DFT results

We ran r²SCAN on HSE06 geometries on interstitial F in α-quartz SiO2 [P3221] (charge 0, spin 1/2, about C1 symmetry, nucleus: O with 2 Si at 1.61 to 1.62 Å, 2.21 Å from the atom with the most spin) and found that its quadrupole coupling eQVzz/h of ¹⁷O is -4.77 MHz and its net spin on the atom (in its Voronoi cell) is 0.159 electrons.

We ran r²SCAN on HSE06 geometries on the B interstitial (Bᵢ) in baddeleyite-type HfO₂ (charge +2, spin 1/2, about C1 symmetry, nucleus: O with 4 Hf at 2.11 to 2.26 Å, 3.01 Å from the atom with the most spin) (remark: this charge is never the stable one) and found that its quadrupole coupling eQVzz/h of ¹⁷O is 0.51 MHz and its net spin on the atom (in its Voronoi cell) is 0.053 electrons.

When a native O interstitial (Oᵢ) in corundum (Al₂O₃) (charge +1, spin 1/2, about C1 symmetry, nucleus: O with 4 Al at 1.85 to 2.06 Å, 2.2 Å from the atom with the most spin) is calculated with r²SCAN on HSE06 geometries, the quadrupole coupling eQVzz/h of ¹⁷O is 0.97 MHz and the net spin on the atom (in its Voronoi cell) is 0.155 electrons.